{"formula": "Nb2O5 (niobium oxide)", "sg": "P2_12_12_1, orthorhombic", "xc": "r²SCAN", "electron effective mass mn* (density of states) [m0]": 7.2, "effective density of states in the conduction band at 300 K [per cm³]": 4.9e+20, "CB1–CB2 separation [eV]": 0.00, "hole effective mass [m0]": 4.2, "hole density-of-states effective mass [m0]": 6.2, "valence band effective density of states Nv at 300 K [per cm³]": 3.9e+20}